1. Cd2Zn3Se2Te3 (space group No. 8): DFT (PBEsol) (remark: without LO-TO splitting) highest zone-center phonon 206 cm⁻¹
2. AgGeSeS2 (space group No. 12): rVV10 (remark: without LO-TO splitting) highest zone-center phonon 369 cm⁻¹
3. Rb2MgClBr3 (space group No. 71): PET-OMAD-S (machine-learned potential) (remark: without LO-TO splitting) highest zone-center phonon 267 cm⁻¹
4. Hf2TiAl3 (space group No. 194): DFT (PBEsol) (remark: without LO-TO splitting) highest zone-center phonon 465 cm⁻¹
5. LaAuAs (space group No. 156): PET-OMAD-S (machine-learned potential) (remark: without LO-TO splitting) highest zone-center phonon 176 cm⁻¹
6. Pd3Ag2Sn (space group No. 10): DFT (PBEsol) (remark: without LO-TO splitting) highest zone-center phonon 207 cm⁻¹
7. MnCo2Ga3 (space group No. 123): r2SCAN meta-GGA (remark: without LO-TO splitting) highest zone-center phonon 253 cm⁻¹
8. Ta5Pt (space group No. 65): MACE-MPA-0 (machine-learned potential) (remark: without LO-TO splitting) highest zone-center phonon 162 cm⁻¹
9. YRh2Sn (space group No. 194): DFT (PBEsol) (remark: without LO-TO splitting) highest zone-center phonon 205 cm⁻¹
10. MnCuGa (space group No. 189): PET-OMat-S (machine-learned potential) (remark: without LO-TO splitting) highest zone-center phonon 231 cm⁻¹
11. VMn2Co (space group Fm-3m): DFT (PBEsol) (remark: doubtful; without LO-TO splitting) highest zone-center phonon 268 cm⁻¹
12. Zr5NbC5 (space group No. 12): SevenNet-0 (machine-learned potential) (remark: without LO-TO splitting) highest zone-center phonon 619 cm⁻¹